Computed values

1. Al1 Cl6 Rh1, substitutional Co on the Rh site in a sheet, 1 in 4: HSEsol electron affinity 5.0 eV
2. Au2In in Cmc21, (100) surface, 4.4 Å film: HSE computed band gap 0.0 eV
3. Mo4 S4 Se6 W1, sheet: r²SCAN (remark: doubtful) ionization potential 5.9 eV
4. YVO3 in Pnma, P substituting for O (5-fold site), 1 in 24: GGA-PBEsol substitution energy 6.2 eV
5. Na2 P2 Th1(101̄1) in P3̄m1, 10.1 Å film: GGA-PBEsol computed smallest direct gap 1.269 eV
6. Al3 Ga4 P7 in Imm2, substitutional Pb on the Ga site (site 2 of 2), 1 in 8: HSE (remark: doubtful: it includes the strain energy of another functional's geometry) substitution energy 2.5 eV
7. Bi2 Cu1 In2 in C2/c, substitutional Mg on the In site, 1 in 12: MACE-MPA-0 (machine-learned potential) substitution energy -0.3 eV
8. Cd3 S3 Te1 Zn1 in P3m1, neutral Zn on the Te site, 32-atom cell, from the pure elements: optB88-vdW (remark: doubtful: it includes the strain energy of another functional's geometry) formation energy 1.7 eV
9. Li2 O3 Ta1 in C2/m, neutral O vacancy defect (site 1 of 2), 36-atom cell: mBJ computed widest gap near the Fermi level 2.429 eV, computed gap between filled and empty levels 0.976 eV
10. In2 Ir3 Zr2 in R3̄m, neutral Ir vacancy defect (11-fold site), 28-atom cell: r²SCAN density of states within about 0.4 eV of the Fermi level 0.352 states/eV per atom
11. Au5 Pd2 Zn1 in Pbam, substitutional Li on the Au site (site 2 of 3), 10% Li: GAM density of states within about 0.4 eV of the Fermi level 0.257 states/eV per atom
12. Ge3 O4 Zn1 in Pm: LDA volume 14 Å³ per atom